originally adsorbate-free (101) facet of anatase TiO<sub>2</sub> after an uptake of 7.8 HCl per nm², 1.16 nm² supercell / r2SCAN+rVV10 (remark: a rebuilt layer, which a real surface needn't reach) / valence-band maximum (VBM) of the upper half-slab on the absolute vacuum scale: -8.08 eV / E<sub>CBM</sub> − E<sub>vac</sub> for the slab's top half: -5.91 eV